Computed values

pair of neutral Si and Ru atoms in vacuum, lowest potential curve found, separated-atom asymptote set to zero by scalar-relativistic Hartree-Fock (remark: not checked against measurements) => interaction energy (0.2 Å apart) 11126.6 eV, interaction energy (0.25 Å apart) 6815.8 eV, interaction energy (0.3 Å apart) 4471.5 eV, interaction energy (0.35 Å apart) 3111.6 eV, interaction energy (0.4 Å apart) 2228.7 eV, interaction energy (0.45 Å apart) 1594.6 eV